Simulation summary

uncovered (110) face of molybdenum, surface Mo atom (bonded to 10 Mo, and to S of the adsorbate; 0.1 Å above the adsorbate-free surface's top heavy atom; one of 2 alike) beside intact adsorbed MeSH, surface concentration Γ = 0.89 nm⁻² by PBEsol ΔSCF on r2SCAN+rVV10 geometries (remark: its lab check passed, but had no case like this; at best metastable, as a reacted form is lower) => Mo 3d5/2 core-electron binding energy (CEBE) from EF on a scale anchored to one measured line 227.71 eV, ΔEB(Mo 3d5/2) relative to the substrate line -0.18 eV